Calculated properties

r2SCAN on HSE06 geometries run on cubic diamond (carbon), nearest-neighbor Cᵢ–As_C pair, charge 0, spin 1/2, about Cs symmetry, nucleus: C with 3 C at 1.33 to 1.45 Å and 1 As at 2.01 Å, part of the defect, 1.33 Å from the atom with the most spin (remark: its atoms moved far from the named sites; in a test radical the isotropic part was over 25% off the all-electron value) finished: isotropic ¹³C hyperfine coupling constant = -25.2 MHz, dipolar ¹³C hyperfine coupling constant T (A∥ = a_iso + 2T) = -1.99 MHz